Calculated properties

r²SCAN molecular dynamics run on amorphous InGaZnO4 loaded with 3.4 nm⁻² HBr, starting from the bare surface, recoil ejection of Br from the surface, kick along the outward normal to the Br atom, which has 1 Br-In bond to the surface and is outermost, 1.16 nm² cell at 0 K, one trajectory after a recoil of 4.614 eV (remark: the fragment may still share charge with the slab where its flight was stopped; a learned potential made the glass) finished: largest force drawing Br back toward the surface = 1.63 eV/Å, Br height change z − z0 at the peak restoring force = 0.81 angstrom, angle between the flight direction and the surface normal as the Br comes clear = 26 degrees, lateral kinetic energy of the Br atom as it clears the surface = 0.23 eV, slab kinetic energy as the Br atom clears the surface = 0.23 eV, maximum displacement magnitude among slab atoms when the Br recoil has just cleared the surface = 0.80 angstrom
r²SCAN molecular dynamics run on reconstructed bare monoclinic HfO2(001) with O then replaced by 2 Br at 0.9 per nm², recoil ejection of Br from the surface, kick along the outward normal to the Br atom, which has 1 Br-Hf bond to the surface and is outermost, 1.06 nm² cell at 0 K, one trajectory after a recoil of 6.005 eV (remark: the fragment may still share charge with the slab where its flight was stopped) finished: largest force drawing Br back toward the surface = 2.10 eV/Å, Br height change z − z0 at the peak restoring force = 0.82 angstrom, angle between the flight direction and the surface normal as the Br comes clear = 21 degrees, lateral kinetic energy of the Br atom as it clears the surface = 0.16 eV, slab kinetic energy as the Br atom clears the surface = 0.15 eV, maximum displacement magnitude among slab atoms when the Br recoil has just cleared the surface = 0.60 angstrom